First-principles data

At the derived from HSE06 and from an estimate of the branch point (r²SCAN) level, BiMg9In15Sn7N32 [Cm] shows a shifted height of the branch point above the conduction-band bottom of 0.47 eV.
At the r²SCAN+rVV10 level, P63/mmc Ho(0001) on P63mc AlN(0001)A shows a shortest distance across of 2.24 Å and an interface dipole of 0.300 eV.
At the r²SCAN+rVV10 level, Fd-3m MgAl2O4 (100) grown on P63/mmc CuAlO2 (10-10) shows a shortest distance across of 1.81 Å.
At the r²SCAN+rVV10 level, Im-3m W(110) on I41/amd ZrSiO4(110) (remark: this method failed a lab check: work of separation) shows a work of separation of 1.73 J/m².
According to r²SCAN+rVV10, I41/a BaWO4 (001) grown on P-43m Cu3NbSe4 (100) has a shortest distance across of 2.02 Å.
At the r²SCAN+rVV10 with HSE06 band edges level, the corundum-type Al2O3 (01−12)/Nb (110) interface shows an electron barrier of 3.57 eV.
According to a learned potential, on a structure that it relaxed and DFT didn't, Ir5Zn2GaAl2 [P4/mmm] (partner: Cu(111)) has a work of adhesion to Cu(111) by a learned potential, on a structure that it relaxed and DFT didn't of 4.23 J/m² and a wetting ratio with Cu(111) by a learned potential, on a structure that it relaxed and DFT didn't of 1.18.
At the r²SCAN+rVV10 level, I-42m Cu2CdGeSe4 (001) grown on Fm-3m Li2Se (110) shows a work of separation of 0.461 J/m², a shortest distance across of 2.40 Å and an interface dipole of 0.215 eV.
According to r²SCAN+rVV10 with HSE06 band edges, the TaN (100)/monolayer antimonene junction (remark: the sheet didn't stay whole; this method failed a lab check: a barrier's change between two contacts, against spectra) has an electron barrier of 0.825 eV and a hole barrier of 0.644 eV.
According to r²SCAN+rVV10, Fd-3m YNi2(100) on Fm-3m SrO(100) has a shortest distance across of 2.09 Å and an interface dipole of 3.07 eV.
According to r²SCAN+rVV10, Cmcm Y3Ge4 (001) grown on F-43m AlP (110) has a shortest distance across of 2.52 Å and an interface dipole of -1.56 eV.
At the r²SCAN+rVV10 level, Fm-3m CsF (100) grown on Ibam Na3AgO2 (110) shows a work of separation of 0.790 J/m², a shortest distance across of 2.19 Å and an interface dipole of -1.06 eV.
At the r²SCAN+rVV10 level, P-1 In4Sn3O12 (01-1) grown on Fm-3m ZrO2 (111) shows a work of separation of 2.33 J/m², a shortest distance across of 2.05 Å and an interface dipole of -0.0419 eV.
According to r²SCAN+rVV10, P-3m1 ZrSe2(0001) on P-3m1 HfSe2(0001) has a work of separation of 0.327 J/m², a shortest distance across of 3.73 Å and an interface dipole of 0.0389 eV.
At the r²SCAN+rVV10 level, Pnma Ir2Si(010) on Fm-3m SrO(100) (remark: this method failed a lab check: work of separation) shows a work of separation of 1.35 J/m².
At the r²SCAN+rVV10 with HSE06 band edges level, Pm-3m TlCl (110) covered by Fm-3m CaF2 (110) shows a valence offset (film less substrate) of -3.67 eV and a conduction offset (film less substrate) of 3.56 eV.